## KNdS2 (R-3m)
HSEsol results
remark: 4f levels left out
computed smallest valence-to-conduction band separation at the same k-point: 3.56 eV

## Fr<sub>2</sub>GeH<sub>6</sub> (P6<sub>3</sub>mc)
HSE06 results
computed smallest valence-to-conduction band separation at the same k-point: 3.58 eV

## PdBr<sub>2</sub> (C2/m)
HSE06 results
computed smallest valence-to-conduction band separation at the same k-point: 2.09 eV

## Rb<sub>2</sub>MgSi<sub>4</sub> (F-43m)
HSE06 results
computed smallest valence-to-conduction band separation at the same k-point: 2.12 eV

## CaMgSe<sub>2</sub> (R-3m)
r2SCANh results
computed smallest valence-to-conduction band separation at the same k-point: 4.01 eV
ρ<sub>calc</sub>: 3.99 g cm⁻³
energy relative to competing phases: 28 meV atom⁻¹

## Bi<sub>2</sub>NbO<sub>5</sub>Cl (P4mm)
HSE06 results
computed smallest valence-to-conduction band separation at the same k-point: 3.64 eV

## LuHfNbO<sub>6</sub> (Cc)
r2SCAN results
computed smallest valence-to-conduction band separation at the same k-point: 3.70 eV

## LiBS<sub>2</sub> (I-42d)
HSE06 results
computed smallest valence-to-conduction band separation at the same k-point: 3.33 eV

## ScBr3 (R-3)
HSE06 results
computed smallest valence-to-conduction band separation at the same k-point: 4.41 eV
measured: optical gap = 3.5 eV (p to d band edge, approximate, optical absorption)

## Co2Se3S15 (R3)
PBE results
computed smallest valence-to-conduction band separation at the same k-point: 1.25 eV

## Ba5I8Cl2 (C2/m)
PBE results
computed smallest valence-to-conduction band separation at the same k-point: 3.87 eV

## BaCuScSe<sub>3</sub> (C2/m)
HSEsol results
computed smallest valence-to-conduction band separation at the same k-point: 1.27 eV
ρ<sub>calc</sub>: 5.56 g cm⁻³
energy relative to competing phases: 126 meV atom⁻¹

## HB<sub>3</sub>O<sub>4</sub> (I2<sub>1</sub>2<sub>1</sub>2<sub>1</sub>)
r2SCAN results
computed smallest valence-to-conduction band separation at the same k-point: 6.64 eV

## Mn3O2F4 (P42/mnm)
r2SCAN+U results
computed smallest valence-to-conduction band separation at the same k-point: 1.79 eV

## K<sub>2</sub>ZnI<sub>4</sub> (P2<sub>1</sub>)
HSE06 results
computed smallest valence-to-conduction band separation at the same k-point: 4.31 eV

## CsCa<sub>2</sub>InBr<sub>6</sub> (R3)
HSE06 results
computed smallest valence-to-conduction band separation at the same k-point: 4.43 eV